At the r2SCAN+D3(BJ) level, Zr3PtSe8 in P-3m1, no. 164 (pressurized to 3 GPa) shows a volume change of -6.931 %.
At the r2SCAN level, GaAl5P6 in P-4m2, no. 115 (pressurized to 3 GPa) shows a volume change of -3.060 %.
According to r2SCAN+D3(BJ), 3R-WS2 in R3m (at 2 GPa) has a volume change of -3.657 %.
At the r2SCAN level, Ga2AlN2As in P3m1, no. 156 (pressurized to 4 GPa) shows a volume change of -2.913 %.
At the r2SCAN level, Ti2Pt2Ni2InAl in P-4m2, no. 115 (pressurized to 6 GPa) shows a volume change of -3.054 %.
At the r2SCAN level, lithium peroxide in P-6m2, no. 187 (pressurized to 12 GPa) shows a volume change of -10.24 %.
According to r2SCAN+D3(BJ), ordered Zr0.75Ti0.25S2 in R-3m, no. 166 (pressurized to 8 GPa) has a volume change of -13.21 %.
At the r2SCAN level, Zr2N2Te in P63/mmc, no. 194 (pressurized to 10 GPa) shows a volume change of -5.972 %.
According to r2SCAN, ScCu2GaO4 in P-3m1, no. 164 (pressurized to 12 GPa) has a volume change of -6.773 %.
According to r2SCAN, TiMoSi2C4 in P3m1, no. 156 (pressurized to 8 GPa) has a volume change of -3.569 %.
According to HSE06, RaCd2Sb2 in P-3m1 (at 4 GPa) has a volume change of -8.140 %.
At the HSE06 level, Cd4SSe2Te in P-4m2 (at 6 GPa) shows a volume change of -9.328 %.
At the r2SCAN+D3(BJ) level, tetraarsenic triselenide in R-3m, no. 166 (pressurized to 6 GPa) shows a volume change of -11.05 %.
According to HSE06+D3, phosphorus in R-3m, no. 166 (pressurized to 4 GPa) has a volume change of -29.42 %.
According to HSE06, ordered In0.4Al0.6P in I-4m2, no. 119 (pressurized to 1 GPa) has a volume change of -1.186 %.
According to PBEsol, Hg2ZnSe3 in P3m1, no. 156 (pressurized to 4 GPa) has a volume change of -6.176 %.